Computed values

formula, space group, method, remark, result
monoclinic Ag2Mg2SeO6, No. 12, r2SCAN, -, stiffness matrix element C46 0.3 GPa
monoclinic AgCuAs2O6, No. 15, r2SCAN, elastically unstable, stiffness matrix element C46 -11.6 GPa
triclinic C5H6N6S4, No. 2, r²SCAN+rVV10, -, stiffness matrix element C11 26.7 GPa; stiffness matrix element C12 12.2 GPa; stiffness matrix element C13 15.4 GPa; stiffness matrix element C22 19.3 GPa; stiffness matrix element C23 5.0 GPa; stiffness matrix element C33 38.9 GPa
hexagonal Ni5Te, No. 189, r2SCAN, -, stiffness matrix element C11 280 GPa; stiffness matrix element C12 159 GPa; stiffness matrix element C13 121 GPa; stiffness matrix element C33 272 GPa; stiffness matrix element C44 53.8 GPa
monoclinic Na2Zn(PO4)(OH), No. 14, r2SCAN, -, stiffness matrix element C11 94.6 GPa; stiffness matrix element C12 40.2 GPa; stiffness matrix element C13 43.4 GPa; stiffness matrix element C22 82.9 GPa; stiffness matrix element C23 39.5 GPa; stiffness matrix element C33 85.7 GPa
orthorhombic YZn3, No. 59, r2SCAN, -, stiffness matrix element C44 48.7 GPa; stiffness matrix element C55 56.3 GPa; stiffness matrix element C66 50.9 GPa
orthorhombic Ti4GeN2, No. 63, r2SCAN, -, stiffness matrix element C11 325 GPa; stiffness matrix element C12 146 GPa; stiffness matrix element C13 137 GPa; stiffness matrix element C22 295 GPa; stiffness matrix element C23 143 GPa; stiffness matrix element C33 342 GPa
hexagonal ErNiAl, No. 189, r2SCAN, -, stiffness matrix element C11 145 GPa; stiffness matrix element C12 69.5 GPa; stiffness matrix element C13 97.1 GPa; stiffness matrix element C33 126 GPa; stiffness matrix element C44 65.5 GPa
monoclinic C4HN5, No. 14, r²SCAN+rVV10, -, stiffness matrix element C44 5.4 GPa; stiffness matrix element C55 8.0 GPa; stiffness matrix element C66 11.2 GPa; stiffness matrix element C15 2.2 GPa; stiffness matrix element C25 2.4 GPa; stiffness matrix element C35 -0.1 GPa
triclinic CuTiF6, No. 2, r2SCAN, -, stiffness matrix element C44 34.8 GPa; stiffness matrix element C55 35.8 GPa; stiffness matrix element C66 26.9 GPa; stiffness matrix element C14 17.1 GPa; stiffness matrix element C15 -1.8 GPa; stiffness matrix element C16 4.4 GPa
C14H10Cl2Cu2N4, P21/c, r²SCAN+rVV10, -, stiffness matrix element C46 3.2 GPa
orthorhombic Sr2CoRhIn4, No. 38, r2SCAN, -, stiffness matrix element C44 26.8 GPa; stiffness matrix element C55 27.9 GPa; stiffness matrix element C66 50.1 GPa
orthorhombic Zn4MnSe4S, No. 44, r2SCAN, -, stiffness matrix element C11 108 GPa; stiffness matrix element C12 32.1 GPa; stiffness matrix element C13 53.6 GPa; stiffness matrix element C22 107 GPa; stiffness matrix element C23 53.3 GPa; stiffness matrix element C33 87.6 GPa
rhombohedral PdAu4Bi10, No. 166, r²SCAN+rVV10, -, stiffness matrix element C11 90.5 GPa; stiffness matrix element C12 68.8 GPa; stiffness matrix element C13 73.9 GPa; stiffness matrix element C33 88.6 GPa; stiffness matrix element C44 16.4 GPa; stiffness matrix element C14 9.6 GPa
rhombohedral BiMgCo3O8, No. 166, r²SCAN+U, -, stiffness matrix element C11 287 GPa; stiffness matrix element C12 78.6 GPa; stiffness matrix element C13 63.0 GPa; stiffness matrix element C33 209 GPa; stiffness matrix element C44 75.7 GPa; stiffness matrix element C14 -8.4 GPa
monoclinic Y3Ni2Si4, No. 12, r2SCAN, -, stiffness matrix element C46 0.9 GPa
orthorhombic Sr5Mg2Zn, No. 55, r2SCAN, -, stiffness matrix element C11 26.8 GPa; stiffness matrix element C12 8.5 GPa; stiffness matrix element C13 12.4 GPa; stiffness matrix element C22 37.6 GPa; stiffness matrix element C23 9.7 GPa; stiffness matrix element C33 34.3 GPa
tetragonal VFe6Rh, No. 123, r2SCAN, -, stiffness matrix element C11 312 GPa; stiffness matrix element C12 91.2 GPa; stiffness matrix element C13 134 GPa; stiffness matrix element C33 268 GPa; stiffness matrix element C44 111 GPa; stiffness matrix element C66 67.7 GPa
Li2C6H4O8S2·2H2O, P-1, r²SCAN+rVV10, -, stiffness matrix element C44 12.6 GPa; stiffness matrix element C55 20.3 GPa; stiffness matrix element C66 22.0 GPa; stiffness matrix element C14 4.7 GPa; stiffness matrix element C15 -11.6 GPa; stiffness matrix element C16 -2.1 GPa
SbPO2F6, P-1, r²SCAN+rVV10, -, stiffness matrix element C45 1.6 GPa; stiffness matrix element C46 -1.1 GPa; stiffness matrix element C56 -0.9 GPa
monoclinic C10H12CuN4O4, No. 14, r²SCAN+rVV10, -, stiffness matrix element C44 5.2 GPa; stiffness matrix element C55 12.1 GPa; stiffness matrix element C66 10.7 GPa; stiffness matrix element C15 -2.4 GPa; stiffness matrix element C25 0.7 GPa; stiffness matrix element C35 -15.2 GPa
monoclinic Hf4InAl, No. 12, r2SCAN, -, stiffness matrix element C46 -8.6 GPa
orthorhombic La3Mn4Sn4, No. 71, r2SCAN, -, stiffness matrix element C44 35.0 GPa; stiffness matrix element C55 48.2 GPa; stiffness matrix element C66 60.9 GPa
triclinic C11H11ClN2O3, No. 2, r²SCAN+rVV10, -, stiffness matrix element C11 16.1 GPa; stiffness matrix element C12 8.4 GPa; stiffness matrix element C13 11.4 GPa; stiffness matrix element C22 36.0 GPa; stiffness matrix element C23 14.1 GPa; stiffness matrix element C33 24.9 GPa